Simulation summary

| formula | theory | remark | reaction energy (each species adsorbed separately) [eV] |
|---|---|---|---|
| dissociation of adsorbed AlF3 into adsorbed AlF2 and F on Ir(111) | r²SCAN+rVV10//rev-vdW-DF2 | this method puts whole depositions too far uphill | 1.14 |